DFT results

Crystal	Symmetry	System	Method	Remark	Result
GaP (F-43m) at 6.25% Mg occupancy of the Ga site (1.5×10²¹ Mg atoms per cm³)	-	neutral dopants arranged periodically, fixed undoped r2SCAN cell, without spin-orbit interaction	LAK on r²SCAN geometries	the same calculation in HSE06 missed its lab check	calculated band gap change of the undoped host at the same hole concentration in a jellium background 0.042 eV; optical effective mass of the undoped host with the same number of holes in a jellium background 0.514 m_e; unscreened ħω_p (undoped host, same hole concentration in jellium) 2.03 eV
In_6 cluster on a 1T-SnS2 monolayer	-	lowest in energy among the heaped or upright isomers	r²SCAN+rVV10	-	shortest In-In internuclear distance in the cluster 3.15 Å; minimum distance to surface S atoms 2.66 Å; cluster charge by Bader (QTAIM) partitioning 3.32 e; ms of the cluster (Hirshfeld, net) 0.0 μ_B; cluster adhesion energy referenced to the unrelaxed gas-phase cluster in its supported shape (positive means bound) 5.95 eV
HfO2, tetragonal, S.G. P42/nmc, cation sites 6.25% Mg and 6.25% Mo	-	fully relaxed, single Hf28Mg2Mo2O64 SQS	HSE06	not checked against measurements; the tetragonal cell is distorted, and is tetragonal only on average	calculated VBM–CBM gap (counting any defect levels) 3.8 eV
Ru(Me-amd)2(CO)2 adsorbed on Ru(10-15) precovered with 1.8 Me-amd per nm²	-	1.69 nm² cell, Me-amd: N,N'-dimethylacetamidinate	optB88-vdW//rev-vdW-DF2	the same calculation in rev-vdW-DF2 missed its lab check on clean surfaces; an adsorbed state may be short-lived; it binds differently on the clean surface	adsorption energy difference from the bare surface (positive if weaker) 1.45 eV
α-cristobalite SiO2(101) surface with 4.9 single silanol groups per nm²	-	band of the C-C stretch of CH bonded to two C and Ru (mixed with the bend of CH bonded to two C and Ru; C-C stretch of CH2 bonded to two C; the higher in wavenumber of 2 such; one mode per cell) at the reacting site before the step O-Ru(EtCp)* + N2H4 → O-Ru(NHNH2)* + EtCpH (earlier: Ru(EtCp)(dmpd) binds at O-H and loses dmpd as Hdmpd; dmpd = 2,4-dimethylpentadienyl), cell area 1.6 nm²	rev-vdW-DF2	such values missed their lab check in r2SCAN+rVV10	ν̃_harm 1444 cm⁻¹
Mg substituting for Si at the coincidence interface of Si-terminated CoSi2(111) with β-Si3N4(0001)	-	most stable site, one solute atom per 0.49 nm², matched at 4:1 surface cells, rotated by 0°, Si3N4 strained by -1.2% and -1.2%	r2SCAN	an idealized interface, with no sites tried inside the Si3N4	smallest Mg-N spacing around the Mg solute 1.93 Å; smallest Mg-Co spacing around the Mg solute 2.41 Å; smallest Mg-Si spacing around the Mg solute 2.59 Å; net atomic charge of the Mg solute (Bader) 1.62 e; magnesium solute atomic volume from Voronoi analysis 15.4 Å^3
oxygen vacancy, amorphous InGaZnO4, 270 K/ps cooling	-	simulation cell of 168 atoms, sample ID 2	r²SCAN + transition-state theory	a learned potential made the glass; not checked against measurements; corrected for the glass's own relaxation	log10 of the effective defect diffusivity in cm²/s at 100 °C, Fermi level at the conduction band minimum, including trapping at charge 0 -18.3; log10 of the effective defect diffusivity in cm²/s at 200 °C, Fermi level at the conduction band minimum, including trapping at charge 0 -14.5; log10 of the effective defect diffusivity in cm²/s at 300 °C, Fermi level at the conduction band minimum, including trapping at charge 0 -12.1
monoclinic HfO2	P21/c	Y on Hf's site next to interstitial Cu, charge -1, spin 1/2, about C1 symmetry, nucleus: Hf with 7 O at 2.02 to 2.32 Å and 1 Cu at 2.57 Å, 2.57 Å from the atom with the most spin	r²SCAN on HSE06 geometries	this charge is never the stable one	atomic spin population (Voronoi partitioning) 0.141 electrons
monoclinic As2Se3	C2/m	vanadium substituting for As, 4i lattice site, nearest-neighbour shell of 6 Se atoms, mean separation 2.68 Å	DD-RSH-CAM	a further charge may be stable; this method missed its lab check	max. stable charge state q 0.00 e; lower limit of the stable charge states -1 e
fluorinated bixbyite Y2O3(111), F areal density 3.1 × 10¹⁴ cm⁻²	-	reaction Y* + F* + HNMe2(g) → Y(NMe2)* + HF(g) at a top Y atom (originally bonded to 3 O and 3 F), 1.94 nm² surface cell	rev-vdW-DF2//r²SCAN+rVV10	not checked against measurements	ΔE of ligand uptake 2.01 eV
water-phase oxidation of Ge-H in the germanium model cluster Ge(GeH3)3-H by H2O2 with HF	-	3 extra explicit H2O, preassociated etchant at 1 mol/L, concerted oxidation	LC-ωPBE-D3(BJ)/SMD//B3LYP-D4	this method missed its lab check	free energy of the pre-reaction complex with respect to the isolated reactants at 25 °C 17.8 kJ mol⁻¹; transition-state Gibbs free energy relative to separated reactants, Ge-O and H-O formation, Ge-H and O-O cleavage and H transfer at 25 °C 157.4 kJ mol⁻¹; Gibbs free energy change from the separated reactants to the product complex at 25 °C -341.5 kJ mol⁻¹
*AlH2Cl → *AlHCl + *H on NiAl(100) (Al-terminated)	-	-	optB88-vdW//rev-vdW-DF2	the same calculation in rev-vdW-DF2 missed its lab check	activation energy (Ea) relative to the adsorbed reactant state 0.40 eV; ETS relative to the gas-phase reactant -2.24 eV
w-AlN	-	Y–N complex (Y_Al–N_i), q = +3, point group C1	HSE06 at r²SCAN's lattice	the structure may be metastable in r2SCAN	length of the defect's shortest N-N bond 1.242 Å
orthorhombic Si2CN4	Aea2	Mo interstitial (Mo_i)	HSE06	a lower state may be missing; less sure for a partly filled d or f shell; the host's gap may be too narrow; this method missed its lab check	charge-state transition level (+3/+2) referenced to the VBM 0.90 eV; charge-state transition level (+3/+2) under the CBM 4.88 eV; charge-state transition level (+2/+1) referenced to the VBM 1.45 eV; charge-state transition level (+2/+1) under the CBM 4.33 eV; charge-state transition level (+1/0) referenced to the VBM 2.20 eV; charge-state transition level (+1/0) under the CBM 3.58 eV
zb-ZnO:Na,In with Na on 16.7% and In on 16.7% of cation sites	-	fully relaxed, single Zn32Na8In8O48 SQS	r²SCAN+rVV10	-	effective coordination number of Zn 3.9; average bond length of Zn 1.967 Å; effective coordination number of In 4.0; average bond length of In 2.064 Å; effective coordination number of Na 4.0; average bond length of Na 2.214 Å
α-Al2O3	R-3c	La–vacancy complex (La_Al–V_O), N↑ − N↓ equivalent to 0 μB at q = +2 and 1 μB at q = +1, higher-lying local minimum at q = +1	r2SCAN	such energies were too low in their lab check	vertical photoluminescence energy for electron capture at charge +2 2.18 eV; vertical defect-to-conduction-band transition energy, initial charge +1 5.02 eV; Eem for hole capture at q = +1 (vertical, if radiative) 2.13 eV; vertical valence-band-to-defect transition energy, initial charge +2 4.97 eV